Compound; Space group; Case; Functional; Remark; Calculated VBM–CBM gap [eV]; measured
TeO2; Fdd2; +4.5% shear strain between [100] and [010]; r2SCANh; doubtful: the step to a band edge, which was taken from another method's bands, may not hold here; 4.2; unstrained TeO2 (amorphous): optical gap = 3.37 eV